Computed values

## In4NP3 (P3m1), (11-20) facet, film thickness 8.0 Å
HSE06 results
ionization energy: 5.70 eV

## MgPPt5 (P4/mmm), Pb on the Mg site (Pb_Mg), 1 out of 4
r2SCAN results
substitution energy: 2.30 eV

## GeO4Ra2 (I4/mmm), (001) facet, film thickness 13.3 Å
HSE06 results
surface energy: 0.19 J/m2

## Ni2RhTe6 (P-31m), (10-10) facet, film thickness 17.5 Å
HSE06 results
calculated band gap: 0.00 eV

## LaNRhSi (P4/nmm)
r2SCAN+SOC results
calculated band gap: 0.00 eV

## B2Ba2MgS6 (C2/m)
HLE17 results
calculated widest gap near the Fermi level: 2.560 eV
calculated gap between filled and empty levels: 2.560 eV

## As4Ga3In2Sb (I-4m2), neutral Ga-on-In antisite (Ga_In), 30 atoms/cell
HSE06 results
calculated widest gap near the Fermi level: 0.381 eV
calculated gap between filled and empty levels: 0.381 eV

## Au7Rh (Fm-3m), Ag on the Au site (Ag_Au) (next to 12 Au), 1 out of 28
HSE06 results
substitution energy: -0.28 eV